* PaKAs2 (R-3m, #166): r2SCAN E_form -1.03 eV per atom
* gamma-P3N5: r2SCAN E_form -0.33 eV per atom [measured: P3N5 (phase not stated): formation enthalpy -70.4 kcal/mol (from red P)]
* C18H5BO2NSClF10 (P-1, #2): HSE06+D3 E_form -0.58 eV per atom
* GaNiHf4 (P4/mcc, #124): r2SCAN E_form -0.38 eV per atom
* SnZnZr6 (Pm-3, #200): r2SCAN E_form -0.25 eV per atom
* BeGeAsP (Cc, #9): r2SCAN E_form -0.29 eV per atom
* Zr2AlN (P63/mmc): PBEsol E_form -1.20 eV per atom
* kesterite SnZnCuAgSe4: r2SCAN E_form -0.45 eV per atom
* Zr4YN4 (I4/m, #87): r2SCAN E_form -1.74 eV per atom
* Tc2Si (Pnma, #62): r2SCAN E_form -0.24 eV per atom
* Ti4PdCu (Cmmm): r2SCAN E_form -0.28 eV per atom
* TbNiSi (Pnma): r2SCAN E_form -0.83 eV per atom
* Sn3CuNb5 (P63/mcm, #193): r2SCAN E_form -0.17 eV per atom
* SiClF3 (Cmc21, #36): r2SCAN+rVV10 E_form -2.92 eV per atom
* Ge2VO6 (C2/c, #15): r2SCAN+U E_form -2.01 eV per atom
* Al3Fe4Ti2 (R-3m, #166): PBEsol E_form -0.29 eV per atom
* ZrCeF7 (P21, #4): r2SCAN+rVV10 E_form -4.19 eV per atom
* rock-salt PbSe (Fm-3m): r2SCAN+rVV10 E_form -0.67 eV per atom [measured: formation enthalpy -98.5 kJ/mol (298.15 K, mean of electrochemical cell and calorimetry values)]
* Mn9Cu6O20 (Cm, #8): r2SCAN+U+rVV10 E_form -1.57 eV per atom
* Fe4Bi2O9 (Pbam, #55): r2SCAN+U E_form -1.59 eV per atom
* MnFe3Al4 (P4/mmm): r2SCAN E_form -0.26 eV per atom
* InCoSc2 (P4/mmm, #123): r2SCAN E_form -0.47 eV per atom
* βII-FeLi2SiO4: r2SCAN+U E_form -2.49 eV per atom
* Mg2Cu (Fddd): r2SCAN E_form -0.10 eV per atom [measured: formation enthalpy -29.5 kJ/mol (orthorhombic, 298 K)]